First-principles data

r²SCAN predicts that tetragonal Ca5Pd2As (#140) has a calculated density of 3.86 g cm⁻³, a ΔE vs. competing phases of 56 meV/atom, a cohesive energy of 3.46 eV per atom and a D(E_F) of 0.35 per eV per atom.
HSE06 gives orthorhombic Rb2GaSb2 (#62) a calculated direct band gap of 1.47 eV and a calculated band gap including spin-orbit coupling of 1.45 eV.
r²SCAN gives hexagonal Ti5W4Al2B4C5 (#194) a ΔE_f of -0.68 eV per atom.
RPBE gives a (1 1 0) slab of cubic RhAgHgSn (#216) (remark: relaxed again to a volume 8% larger than its try's) a hydrogen adsorption energy calculated with the RPBE functional of -0.03 eV.
r²SCAN predicts that Ca3Hf5Zr2N10 (R-3m) has a calculated VBM–CBM gap of 0.00 eV.
r²SCAN gives rock-salt InN (Fm-3m) a calculated density of 8.48 g cm⁻³ and a cohesive energy of 3.52 eV per atom. As measured, InN (hexagonal, P63mc) has a density of 6.88 g/cm³ (298 K). As measured, InN (wurtzite, P63mc) has a cohesive energy of 3.99 eV per atom.
r²SCAN predicts that orthorhombic YIrZn (#62) has a ΔE_f of -0.75 eV per atom.
r2SCAN+rVV10 predicts that tetragonal Li3SbS4 (lithium tetrathioantimonate) (#121) has a volume per atom of 21.4 Å³/atom.
r²SCAN gives La4Sb5 (P-43m) (no spin) a volume per atom of 35.1 Å³/atom.
r²SCAN predicts that fluorite-type cobalt disilicide has a calculated density of 5.09 g cm⁻³, a cohesive energy of 5.09 eV per atom and a D(E_F) of 0.318 per eV per atom. In experiments on CoSi2 (Fm-3m), the density is 4.9 g/cm³ (300 K) and the cohesive energy is 341.1 kcal/mol (latent heat of sublimation).
HSE06 gives monoclinic ZnTiN2 (zinc titanium nitride) (#8) a calculated direct band gap of 3.25 eV.
r²SCAN predicts that triclinic Be8Hg2Po7Te3 (#1) has a volume per atom of 26.6 Å³/atom.
HSE06 predicts that tetragonal ScTaO4 (scandium orthotantalate) (#109) has a calculated VBM–CBM gap of 4.84 eV.
HSE06 gives orthorhombic Ca2SiSe4 (#62) a calculated direct band gap of 3.46 eV.
r²SCAN predicts that a (02-21) slab of rhombohedral Ti2Mo4CoAl (#166) has an electron work function of 4.02 eV.
r²SCAN gives GaSi6P (R3m) a shear modulus μ of 65 GPa and a Young's modulus E of 157 GPa.
r2SCAN+U predicts that tetragonal Li2FeO2 (#137) has a bulk modulus K of 96 GPa.
r²SCAN gives monoclinic LaTiF7 (#4) a self-trapping energy E_ST for electrons of 1.38 eV, an electron polaron level below the CBM of 2.85 eV and a self-trapping energy E_ST of an electron polaron on a metal or metalloid atom of 1.38 eV.
r²SCAN gives a (10-11) slab of rhombohedral ordered LiTa0.125Nb0.875O3 (#146) a surface energy γ of 0.92 J m-2.
r2SCAN+rVV10 gives the neutral V_Bi defect in rhombohedral Bi2Te3 (dibismuth tritelluride) (#166) a vacancy-induced change in total magnetic moment of 0.00 μB.
r²SCAN gives orthorhombic GaSnSbO6 (#30) a shear modulus μ of 100 GPa and a Young's modulus E of 260 GPa.
r2SCAN+rVV10 predicts that SrSn2Se5 (Cmcm) has a calculated density of 5.69 g cm⁻³, a ΔE vs. competing phases of 72 meV/atom and a cohesive energy of 3.66 eV per atom.
r²SCAN gives K24Ir8O33 (Cmm2) a ΔE_f of -1.37 eV per atom.
HSE06 gives BeSnAsP (Cc) a calculated direct band gap of 1.54 eV, a calculated band gap including spin-orbit coupling of 1.33 eV, a calculated density of 4.65 g cm⁻³ and a ΔE vs. competing phases of 10 meV/atom.
r²SCAN gives rhombohedral Ti7C6 (#148) a shear modulus μ of 178 GPa and a Young's modulus E of 420 GPa.
r²SCAN gives rhombohedral LiSc6RhBr12 (#148) a largest site-resolved magnetic moment of 0.18 μB, a spontaneous magnetization of 0.00 T and an energy of the lowest non-ferromagnetic order relative to the ferromagnetic state of -3 meV per magnetic atom.
r2SCAN+rVV10 gives monoclinic Sr8Bi3SbTe2 (#6) a magnetic moment per atom of 0.00 μB/atom.
r²SCAN gives the neutral V_Zn defect in tetragonal Zn3H2O2 (#115) a vacancy-induced change in total magnetic moment of 0.00 μB.
r²SCAN gives orthorhombic HfTi2AlN (#63) a calculated density of 7.10 g cm⁻³, a ΔE vs. competing phases of -1 meV/atom, a cohesive energy of 5.90 eV per atom and a D(E_F) of 0.45 per eV per atom.
r²SCAN gives monoclinic Ta6Ir2Pt5Sn7 (#5) a volume per atom of 21.0 Å³/atom.
r2SCAN+rVV10 gives a (0001) slab of trigonal Ag2Pt3TiSe6 (#164) a surface energy γ of 0.54 J m-2.
HSE06+D3 predicts that trigonal BaIn2SiSeS5 (#144) has a ΔE_f of -1.11 eV per atom.